{"formula": "Ca8Zn6AlCd", "sg": "Cmmm", "xc": "PET-OMat-S (machine-learned potential)", "shear modulus (Hill average) [GPa]": 22.13, "Young's modulus (Hill average) [GPa]": 53.70, "Poisson's ratio (Hill average)": 0.213, "longitudinal speed of sound in a polycrystal [km/s]": 4.191, "transverse speed of sound in a polycrystal [km/s]": 2.530, "elastic Debye temperature [K]": 282.6}
{"formula": "Sc₂PtAl₄Sn₂", "sg": "I4/mmm", "xc": "SevenNet-0 (machine-learned potential)", "shear modulus (Hill average) [GPa]": 15.67, "Young's modulus (Hill average) [GPa]": 44.09, "elastic constant C11 [GPa]": 109.9, "elastic constant C12 [GPa]": 56.54, "elastic constant C13 [GPa]": 62.20, "elastic constant C33 [GPa]": 128.1}
{"formula": "BaAl₂Fe₂O₇", "sg": "P6₃/m", "case": "at 4.5 GPa", "xc": "DFT-r2SCAN", "shear modulus (Hill average) [GPa]": 73.80, "Young's modulus (Hill average) [GPa]": 193.4, "elastic constant C11 [GPa]": 261.2, "elastic constant C12 [GPa]": 134.5, "elastic constant C13 [GPa]": 104.2, "elastic constant C33 [GPa]": 321.6}
{"formula": "Ni₇PdAl₄", "sg": "Pm", "xc": "MACE-MPA-0 (machine-learned potential)", "shear modulus (Hill average) [GPa]": 60.86, "Young's modulus (Hill average) [GPa]": 162.6, "Poisson's ratio (Hill average)": 0.336, "longitudinal speed of sound in a polycrystal [km/s]": 5.833, "transverse speed of sound in a polycrystal [km/s]": 2.899, "elastic Debye temperature [K]": 423.7}
{"formula": "Tl₄CdHgS₄", "sg": "P2/m", "xc": "DFT-r2SCAN", "shear modulus (Hill average) [GPa]": 6.03, "Young's modulus (Hill average) [GPa]": 16.09, "median energy of the optical transitions [eV]": 4.026, "Poisson's ratio (Hill average)": 0.334, "longitudinal speed of sound in a polycrystal [km/s]": 1.819}
{"formula": "Zr2Sn", "sg": "Pnma", "xc": "PET-MAD-S 1.6 (machine-learned potential)", "shear modulus (Hill average) [GPa]": 45.92, "Young's modulus (Hill average) [GPa]": 120.3, "energy relative to the I4/mcm structure [meV/atom]": -36.49, "Poisson's ratio (Hill average)": 0.309, "longitudinal speed of sound in a polycrystal [km/s]": 4.730, "transverse speed of sound in a polycrystal [km/s]": 2.485}
{"formula": "SrRu2S6", "sg": "P-31m", "xc": "SOGGA11", "shear modulus (Hill average) [GPa]": 47.92, "Young's modulus (Hill average) [GPa]": 122.5, "elastic constant C11 [GPa]": 172.2, "elastic constant C12 [GPa]": 92.67, "elastic constant C13 [GPa]": 51.91, "elastic constant C33 [GPa]": 121.1}
{"formula": "Ru₇Ge₄", "sg": "Imm2", "xc": "MACE-MPA-0 (machine-learned potential)", "shear modulus (Hill average) [GPa]": 70.58, "Young's modulus (Hill average) [GPa]": 189.1, "Poisson's ratio (Hill average)": 0.340, "longitudinal speed of sound in a polycrystal [km/s]": 5.295, "transverse speed of sound in a polycrystal [km/s]": 2.607, "elastic Debye temperature [K]": 357.3}
{"formula": "half-Heusler TiCoAs", "sg": "F-43m", "xc": "PET-OMat-S (machine-learned potential)", "shear modulus (Hill average) [GPa]": 80.92, "Young's modulus (Hill average) [GPa]": 206.8, "elastic constant C11 [GPa]": 254.9, "elastic constant C12 [GPa]": 105.0, "elastic constant C44 [GPa]": 85.18, "Poisson's ratio (Hill average)": 0.278}
{"formula": "Mg₂AgAlTe₄", "sg": "I-42m", "xc": "DFT-PBEsol", "shear modulus (Hill average) [GPa]": 13.74, "Young's modulus (Hill average) [GPa]": 37.21, "elastic constant C11 [GPa]": 54.12, "elastic constant C12 [GPa]": 36.85, "elastic constant C13 [GPa]": 36.53}
{"formula": "Ag2Se3", "sg": "Fdd2", "xc": "DFT-PBEsol", "shear modulus (Hill average) [GPa]": 10.34, "Young's modulus (Hill average) [GPa]": 28.63, "Poisson's ratio (Hill average)": 0.384, "longitudinal speed of sound in a polycrystal [km/s]": 2.955, "transverse speed of sound in a polycrystal [km/s]": 1.283, "elastic Debye temperature [K]": 149.7}
{"formula": "RbKCdO₂", "sg": "I4mm", "xc": "MACE-MPA-0+D3(BJ) (machine-learned potential)", "shear modulus (Hill average) [GPa]": 11.94, "Young's modulus (Hill average) [GPa]": 31.50, "elastic constant C11 [GPa]": 39.18, "elastic constant C12 [GPa]": 17.08, "elastic constant C13 [GPa]": 20.98, "elastic constant C33 [GPa]": 80.73}
{"formula": "LuI₃O₉", "sg": "P2₁/c", "xc": "CHGNet 0.3.0 (machine-learned potential)", "shear modulus (Hill average) [GPa]": 9.57, "Young's modulus (Hill average) [GPa]": 23.83, "Poisson's ratio (Hill average)": 0.245, "longitudinal speed of sound in a polycrystal [km/s]": 2.253, "transverse speed of sound in a polycrystal [km/s]": 1.309, "elastic Debye temperature [K]": 171.6}
{"formula": "Y₃Co₂Pb₃", "sg": "C2/m", "xc": "MACE-MPA-0 (machine-learned potential)", "shear modulus (Hill average) [GPa]": 21.51, "Young's modulus (Hill average) [GPa]": 58.07, "Poisson's ratio (Hill average)": 0.350, "longitudinal speed of sound in a polycrystal [km/s]": 3.263, "transverse speed of sound in a polycrystal [km/s]": 1.568, "elastic Debye temperature [K]": 182.3}
{"formula": "NiCuZn₂Se₄", "sg": "I-42m", "xc": "PET-OMat-S (machine-learned potential)", "shear modulus (Hill average) [GPa]": 16.21, "Young's modulus (Hill average) [GPa]": 44.61, "elastic constant C11 [GPa]": 74.40, "elastic constant C12 [GPa]": 52.59, "elastic constant C13 [GPa]": 53.29, "elastic constant C33 [GPa]": 71.93}
{"formula": "Pd₃Ni₃Cd₂", "sg": "Pmmm", "xc": "MACE-MPA-0 (machine-learned potential)", "shear modulus (Hill average) [GPa]": 47.79, "Young's modulus (Hill average) [GPa]": 127.1, "Poisson's ratio (Hill average)": 0.330, "longitudinal speed of sound in a polycrystal [km/s]": 4.328, "transverse speed of sound in a polycrystal [km/s]": 2.180, "elastic Debye temperature [K]": 296.0}